CsRb<sub>2</sub>Na<sub>3</sub>As<sub>2</sub> (cesium rubidium sodium arsenide) [R-3m] was studied in DFT (PBEsol) (remark: doubtful: the cell and its end members may not have kept one structure), where its ΔE<sub>mix</sub> vs. R-3m Cs<sub>3</sub>Na<sub>3</sub>As<sub>2</sub> and R-3m Rb<sub>3</sub>Na<sub>3</sub>As<sub>2</sub> equals -9.237 meV atom⁻¹.
Within DFT (PBEsol), Zn8SnGe3O16 [Cm] (remark: doubtful) is found to have an ε(0) of 14.